Simulation summary

The (11-20) surface of BiSb in R3m (8.9 Å film) was studied in LAK, where its electron affinity (EA) equals 4.13 eV. the MgCd3S2Se2(0 1 0) surface in Cm, No. 8 (8.4 Å film) was studied in GGA-PBEsol, where its electron affinity (EA) equals 4.18 eV.